Simulation summary

formula & symmetry & system & functional & remark & result \\
\hline
bixbyite diindium trioxide & No. 206 & oxygen vacancy defect complexed with hydrogen in an interstitial position (Vac$_{O}$–H$_{i}$), net spin 1 μB at charge +2 and 0 μB at charge +1, in a metastable form at charge +1 & HSE & one charge is never the lowest (negative U); the pair isn't bound at some charges; such values missed their lab check & reorganisation energy λ for q = +2, starting at the q = +1 equilibrium geometry 0.55 eV; Huang-Rhys parameter for charge state +2, from the relaxed geometry of charge state +1 29; ħΩ (charge +2, +2/+1 configuration coordinate) 13 meV; ħΩ (charge +1, +2/+1 configuration coordinate) 13 meV \\
unsupported 7-cation-layer HfO$_{2}$ (-101) slab cleaved from the monoclinic P21/c phase & - & bare & r2SCAN+rVV10 & not checked against measurements & mean surface M–(μ_2-O) bond distance 2.01 Å; ⟨q$_{Bader}$⟩ of surface O_2c -1.27 e; mean surface M–(μ_3-O) bond distance 2.10 Å; ⟨q$_{Bader}$⟩ of surface O_3c -1.30 e \\
gaseous InH2(OiPr)⁻ & - & doublet, anion of: dihydrido(isopropoxo)indium & ωB97X-D3(BJ) & - & net Hirshfeld charge on the In atom -0.01 e; Hirshfeld charge on each terminal H atom bonded to the central In -0.22 e; Hirshfeld charge of the isopropoxy group -0.54 e; Hirshfeld spin population on the In atom 0.76; min ρ$_{spin}$(terminal H on central In, Hirshfeld) 0.07; highest Hirshfeld spin population on one terminal hydrogen atom bound to the central indium 0.08 \\
B$_{2}$H$_{6}$ on the bare tantalum (110) surface & - & coverage 0.81 per nm², reacted: split into 2 × BH2 (on Ta) and 2 × H (on Ta), 4 B-H bonds opened & vdW-DF2 & the same calculation in r2SCAN+rVV10 missed its lab check & reaction energy for chemisorption from the gas, with reaction at the surface (negative = exothermic) -3.02 eV \\
zinc-blende GaAs & F-43m & As on Ga's site next to Be on Ga's site, charge -1, Cs symmetry, atom: the defect's Be, with 4 As as neighbours & r²SCAN & - & largest principal self-force constant with all other atoms frozen 7.01 eV/Å²; middle eigenvalue of the on-site force-constant matrix with all other atoms held fixed 6.86 eV/Å²; self-force constant along the softest principal axis with the rest of the lattice frozen 6.82 eV/Å² \\
amorphous Zr2Al2O7 & - & reaction Zr-O + HF → Zr-F + H-O of one molecule with one Zr-O bond, at one 2.38 Å bond picked as typical, with the attacked Zr bonded to 7 O, and the leaving O to 1 Al and 3 Zr at angles of 87°, 90° and 129° to the bond & r2SCAN+rVV10 & a learned potential made the glass; other bonds change too; the molecule splits at another bond first & zero-point energy correction to the reaction energy (relative to the free gas and the empty glass) 0.14 eV \\
180° domain wall parallel to (31-40) in ZnO (wurtzite, P6_3mc) & - & an IDB* with a kink every 3½ cells, whose step moves those kinks, at +1% biaxial strain across the polar axis & r2SCAN+rVV10 & not checked against measurements; small changes of the gap are unreliable & theoretical band-gap energy (of a single domain, on the supercell's k-mesh) 1.22 eV; theoretical band-gap energy (with the walls, on the supercell's k-mesh) 1.22 eV; valence band edge relative to the single-domain value 0.03 eV; conduction band edge energy referenced to the single-domain conduction band edge 0.02 eV \\
F-adsorbed RuAl(110) (θ = 16.0 F/nm², initially adsorbate-free surface) & - & 1.00 nm² cell & r2SCAN+rVV10 & a rebuilt layer, which a real surface needn't reach; from a provisional projection; r2SCAN+rVV10's magnetism here may be an artefact & initial mean ICOHP of intact Al–Ru backbonds, surface Al later bonded to 1 added F -1.80 eV; final-state average ICOHP of the unbroken back bonds to Ru of surface Al atoms having 1 added F neighbors -1.97 eV \\
an isolated pair of neutral Sr and Os atoms & - & lowest electronic state found, relative to the separate atoms & scalar-relativistic MP2 & not checked against measurements; lacks spin-orbit coupling, which matters here & E$_{int}$ at R = 1.1 Å 138.2 eV; E$_{int}$ at R = 1.2 Å 85.33 eV; E$_{int}$ at R = 1.3 Å 52.29 eV; E$_{int}$ at R = 1.4 Å 31.39 eV; E$_{int}$ at R = 2 Å 0.096 eV \\
bare W(110) slab & - & MoCl5 adsorbed on a full inhibitor layer of butanethiol (bound by BuSH → C4H9* + S* + ½ H2; 2.7 per nm²), less one molecule per cell,, 1.48 nm² cell & r2SCAN+rVV10 & not checked against measurements & molecular adsorption energy (negative if bound) -5.66 eV \\
cleavage of CH$_{3}$ from Si(CH$_{3}$)$_{3}$(OC(CF$_{3}$)(CHC(CF$_{3}$)(O))) to form Si(CH$_{3}$)$_{2}$(OC(CF$_{3}$)(CHC(CF$_{3}$)(O))) on Ir(111) (reactant and both products adsorbed) & - & - & harmonic transition-state theory on rev-vdW-DF2 & this method missed its lab check on barriers & log10 of the forward rate constant in s⁻¹ at 200 °C 1.6; log10 of the forward rate constant in s⁻¹ at 300 °C 3.4; log10 of the forward rate constant in s⁻¹ at 400 °C 4.7; log10 of the backward rate constant in site⁻¹ s⁻¹ at 300 °C and unit coverages -4.1; log10 of the reactive sticking probability at 300 °C -0.1 \\
amorphous In-Ga-Zn oxide (In:Ga:Zn = 1:1:2) & - & Zn atom (bonded to 4 O; 3.32 Å from the defect) at interstitial H (charge -1; as H on metal; nearest metals Zn at 1.7 Å, In at 2.0 Å, Zn at 2.5 Å, Ga at 3.1 Å and Zn at 3.1 Å) & LAK on r2SCAN geometries & such values missed their lab check; a learned potential made the glass; usually not the lowest form at this charge; the sign means little, as η is near 1 & ⁶⁷Zn NQCC (C_Q) 15.4 MHz \\
isolated neutral Co–Xe atom pair & - & lowest electronic state found, relative to the separate atoms & scalar-relativistic CCSD(T) & not checked against measurements; less sure, as one determinant describes the pair poorly & E$_{int}$ at R = 1.2 Å 66.68 eV; E$_{int}$ at R = 2 Å 2.899 eV; E$_{int}$ at R = 2.4 Å 0.956 eV; E$_{int}$ at R = 2.6 Å 0.744 eV \\
underdense amorphous InGaZnO$_{4}$ of density 5.53 g/cm³ & - & O atom (neighbours Ga at 1.87 Å (which has 5 O), Zn at 1.92 Å (5 O), Ga at 1.93 Å (5 O)), defect-free, quenched sample 2, 1 eV broadening, energy scale calibrated to ZnO's measured peak & r2SCAN with a full core hole & not checked against measurements; a learned potential made the glass & O K-edge XANES peak height (absolute cross section, peak 1 of 3) 1.02 Mb; σ$_{abs}$ at O K-edge peak 2 of 3 1.05 Mb; oxygen K-edge X-ray absorption cross section at peak 3 of 3 0.36 Mb \\
single F adatom on a freestanding 1T-ZrSe$_{2}$ monolayer & - & - & r2SCAN+rVV10+SOC & a shallow level, mostly set by the cell's size; depends on the cell's size; such values missed their lab check & (-/0) CTL above the VBM 0.15 eV; (-/0) CTL below the CBM 0.54 eV; CTL (0/-1) w.r.t. vacuum -5.68 eV \\
amorphous 10:1:1 indium-gallium-zinc oxide & - & O atom (bonded to 3 In; 3.94 Å from the defect) at interstitial H (charge +1; as a hydroxyl; nearest metals Zn at 2.2 Å, In at 2.5 Å, In at 2.6 Å, In at 2.7 Å and In at 2.9 Å) & LAK on r2SCAN geometries & such values missed their lab check; a learned potential made the glass & C_Q(¹⁷O) -2.82 MHz \\